Simulation summary

We ran DFT-PBEsol on monoclinic K2TeBr4I2 (C2/m, #12) (remark: without LO-TO splitting) and found that its highest phonon wavenumber at q = 0 (without LO–TO splitting) is 189 cm^-1. When monoclinic gallium orthovanadate (GaVO4) (C2/m, #12) is calculated with PET-MAD-S 1.6+D3(BJ) (machine-learned potential) (remark: without LO-TO splitting), the highest phonon wavenumber at q = 0 (without LO–TO splitting) is 938 cm^-1. We ran DFT-PBEsol on orthorhombic SrMg5In2 (Immm, #71) (remark: doubtful: it relaxed to a cell whose proportions differ from the given one's by over 8%; without LO-TO splitting) and found that its highest phonon wavenumber at q = 0 (without LO–TO splitting) is 265 cm^-1. We ran EAM (force field) on orthorhombic Ni3Al2 (Fdd2, #43) (remark: without LO-TO splitting) and found that its highest phonon wavenumber at q = 0 (without LO–TO splitting) is 419 cm^-1. We ran PET-OMAD-S (machine-learned potential) on HfZrNb2Si2 (I4mm) (remark: without LO-TO splitting) and found that its highest phonon wavenumber at q = 0 (without LO–TO splitting) is 342 cm^-1. We ran MACE-MPA-0 (machine-learned potential) on rhombohedral Ti4Co3Pd (R-3m, #166) (remark: without LO-TO splitting) and found that its highest phonon wavenumber at q = 0 (without LO–TO splitting) is 256 cm^-1. When hexagonal TaMoN2 (P-6m2, #187) is calculated with PET-OMAD-S (machine-learned potential) (remark: without LO-TO splitting), the highest phonon wavenumber at q = 0 (without LO–TO splitting) is 581 cm^-1. We ran DFT-PBEsol on triclinic In4Ga3Te6Se (P-1, #2) (remark: without LO-TO splitting) and found that its highest phonon wavenumber at q = 0 (without LO–TO splitting) is 132 cm^-1.